Computed values

| Crystal | Space group | Theory | Remark | Frequency of the lowest Γ-point optical mode (negative values denote imaginary frequencies) [cm⁻¹] |
|---|---|---|---|---|
| Fe5Pt2PdNi2 | P4/mmm | GGA-PBEsol | - | 55.79 |
| Pt5Ni4 | C2/m | GGA-PBEsol | - | 71.00 |
| SrRhGe3 | I4mm | PET-OMat-S (machine-learned potential) | - | 95.31 |
| CaY2Ag6 | P6/mmm | PET-OMat-S (machine-learned potential) | - | 53.69 |
| Sc3Rh4Zn | R-3m | GGA-PBEsol | - | 109.0 |
| Au4Al3 | I4/mmm | EAM (force field) | doubtful: it relaxed to a cell whose proportions differ from the given one's by over 8% | 40.53 |
| KLiHgF6 | P312 | GGA-PBEsol | - | -94.51 |
| Zr2TiTe6 | C2/m | rVV10 | - | 48.35 |
| CoPtCu2 | P4mm | EAM (force field) | - | 100.5 |
| TiNbSi4 | C2/m | MACE-MPA-0 (machine-learned potential) | - | 112.5 |
| In4AlPAs4 | I-4m2 | PET-MAD-S 1.6 (machine-learned potential) | - | 46.78 |
| Ca4Zn3Sn | R-3m | GGA-PBEsol | - | 72.23 |
| RaCd2As2 | P-3m1 | GGA-PBEsol | - | 53.48 |
| Fr2Se3 | Cmc2_1 | GGA-PBEsol | - | 17.45 |
| Ba3In2O4S2 | I4/mmm | SevenNet-0 (machine-learned potential) | - | 38.27 |
| AgSn5Sb4 | I4/mmm | PET-MAD-S 1.6 (machine-learned potential) | - | 14.91 |